Simulation summary

According to r²SCAN, Y3Ir2CuAl3 intermetallic (space group No. 189) has a phonon resistivity ρ_ph perpendicular to c at T = 300 K of 59.43 μΩ-cm, a ρ_c (phonon-limited, 300 K) of 24.38 μΩ-cm, an e-ph coupling constant of 0.489 and an electron MFP at 300 K of 5.219 nm.
At the r²SCAN level, SrMgPdSi2 (strontium magnesium palladium silicide) (space group No. 119) shows a phonon resistivity ρ_ph perpendicular to c at T = 300 K of 16.08 μΩ-cm, a ρ_c (phonon-limited, 300 K) of 16.55 μΩ-cm, an e-ph coupling constant of 0.292 and an electron MFP at 300 K of 11.99 nm.
At the r²SCAN level, In2Ti4CO (space group No. 164) shows a phonon resistivity ρ_ph perpendicular to c at T = 300 K of 43.67 μΩ-cm, a ρ_c (phonon-limited, 300 K) of 269.8 μΩ-cm, an e-ph coupling constant of 0.657 and an electron MFP at 300 K of 6.718 nm.
At the r²SCAN level, V2CGa (space group No. 166) shows a phonon resistivity ρ_ph perpendicular to c at T = 300 K of 24.60 μΩ-cm, a ρ_c (phonon-limited, 300 K) of 24.58 μΩ-cm, an e-ph coupling constant of 0.399 and an electron MFP at 300 K of 5.315 nm.
At the r²SCAN level, TaCuAl intermetallic (space group No. 107) shows a phonon resistivity ρ_ph perpendicular to c at T = 300 K of 12.19 μΩ-cm, a ρ_c (phonon-limited, 300 K) of 43.43 μΩ-cm, an e-ph coupling constant of 0.332 and an electron MFP at 300 K of 9.486 nm.
At the r²SCAN level, Ca2Ir2GaSi (calcium iridium gallium silicide) (space group No. 99) shows a phonon resistivity ρ_ph perpendicular to c at T = 300 K of 31.57 μΩ-cm, a ρ_c (phonon-limited, 300 K) of 42.48 μΩ-cm, an e-ph coupling constant of 0.263 and an electron MFP at 300 K of 6.727 nm.
According to r²SCAN, ZrPd3 intermetallic (space group No. 139) (constrained to the TaPd3 lattice) has a phonon resistivity ρ_ph perpendicular to c at T = 300 K of 8.066 μΩ-cm, a ρ_c (phonon-limited, 300 K) of 7.976 μΩ-cm, an e-ph coupling constant of 0.138 and an electron MFP at 300 K of 21.88 nm.
At the r²SCAN level, rock-salt TiN (space group No. 225) (biaxially strained by +1.2% in the (111) plane) shows a phonon resistivity ρ_ph perpendicular to c at T = 300 K of 18.54 μΩ-cm, a ρ_c (phonon-limited, 300 K) of 17.73 μΩ-cm, an e-ph coupling constant of 0.795 and an electron MFP at 300 K of 3.464 nm. Measurements on unstrained TiN (Fm-3m) find a resistivity of 22 μΩ cm (298 K). Measurements on unstrained TiN (face-centred cubic, Fm-3m) find a resistivity of 25 μΩ cm (298 K).